1. amorphous Al2O3 on amorphous In3GaZn2O8, added Ti atom (bonded to 5 O at 1.74 to 2.08 Å; 2.3 Å into the amorphous In3GaZn2O8 from the interface) at Ti on In's site with added H (charge +2; 1.9 Å into the amorphous In3GaZn2O8 from the interface) in a stack: HSE06 (remark: one small model of the interface) ground-state IAO charge of Ti 1.52 e